Computed values

formula	symmetry	system	theory	result
SnGeSSe	R3m	+4.5% biaxial strain in the (0001) plane	PBEsol	volume 23.6 Å³ per atom
Ca6Si2O	Fm-3m	-	PBEsol	shear modulus (Hill average) 40.91 GPa; Young's modulus (Hill average) 95.30 GPa; elastic constant C11 96.42 GPa; elastic constant C12 22.87 GPa; elastic constant C44 43.92 GPa; Poisson's ratio (Hill average) 0.165